Calculations on magnesium molybdate in Cmcm with HSE yield an a-axis length of 5.728 Å, a unit cell dimension b of 8.665 Å and a cell length c of 6.421 Å.
Calculations on Re replacing Mn (site 1 of 2) in ZnMnSiO5 in P-1 (1 in 4) with vdW-DF2 (remark: not the ground state) yield a calculated widest gap in the density of states around EF of 0.470 eV and a calculated energy gap between occupied and unoccupied states of 0.000 eV.
With SevenNet-l3i5+D3(BJ) (machine-learned potential), we obtain for RbLiSnBr6 in P312 a volume of 34 Å³ per atom.
Calculations on Li replacing Cd (3-fold site) in Cd2InSbO6 in R3 (1 in 6) with r²SCAN yield an a-axis length of 5.521 Å, a cell length c of 14.12 Å, a mean dopant–neighbour distance over the 3 closest atoms of 2.098 Å and an atomic volume change ΔΩ/Ω0 of -1.287 %.
With HISS+SOC, we obtain for the (100) surface of Sb2OS2 in Cmc21 (5.8 Å film) (remark: doubtful: the cells may differ in a second way, such as a distortion that only some of them made, so their differences needn't come from the stated change) a calculated band gap of 1.8 eV.
With r²SCAN, we obtain for Sc4CSe2S in I-4m2 a ΔEf of -1.6 eV per atom.
With r2SCAN+rVV10, we obtain for the (10-11) surface of Pd2Ni3 in R-3m (4.5 Å film) a net magnetic moment μ of 0.6 μB/atom.
With HISS, we obtain for a (100)-oriented film of Ni3Ge (about 9 Å thick, with Pd for the outermost Ni) an E_vac − EF of 4.9 eV.
With r2SCAN+SOC, we obtain for a (010)-oriented surface of Lu2Pt in Pnma (6.9 Å film) (remark: doubtful: it includes the strain energy of another functional's geometry) a surface energy of 1.4 J m⁻².
With r²SCAN, we obtain for ordered Ba2CuO2I0.5Cl0.5Br in Amm2 a density of states N(E) averaged over approximately EF ± 0.4 eV of 0.145 states/eV per atom and a formation energy referenced to the I4mm phases of Ba2CuO2ClBr and Ba2CuO2IBr of 6.193 meV per atom.
Calculations on Ta2W4Mo in Cm with GGA-PBEsol (remark: without LO-TO splitting) yield a maximum zone-center phonon frequency (no LO-TO splitting) of 232 cm^-1.
Calculations on a neutral Mn antisite on the Se site in kieserite-type H2MnSeO5 (36-atom cell) with r²SCAN (remark: not the ground state) yield a net spin magnetisation per cell of 21 Bohr magnetons and a largest single-site spin moment (m_max) of 4.194 Bohr magnetons.